Computed values

## Pa2AlC2 (I4/mmm)
DFT-r2SCAN results
r2SCAN logarithmically averaged phonon energy ħω_log: 26.0 meV
r2SCAN product λ⟨ω²⟩ of EPC constant and mean square phonon frequency: 323 meV²

## orthorhombic ruthenium diboride
DFT-r2SCAN results
r2SCAN logarithmically averaged phonon energy ħω_log: 30.4 meV
London magnetic penetration depth of the defect-free crystal from r2SCAN: 64 nm
ξ_clean (r²SCAN): 1028 nm
spread of SC gap Δ(k) over the FS, r2SCAN: 149 %
r2SCAN product λ⟨ω²⟩ of EPC constant and mean square phonon frequency: 765 meV²

## Nb2AlC MAX phase (P6_3/mmc, hexagonal)
DFT-r2SCAN results
r2SCAN logarithmically averaged phonon energy ħω_log: 26.8 meV
London magnetic penetration depth of the defect-free crystal from r2SCAN: 48 nm
ξ_clean (r²SCAN): 4264 nm
r2SCAN product λ⟨ω²⟩ of EPC constant and mean square phonon frequency: 500 meV²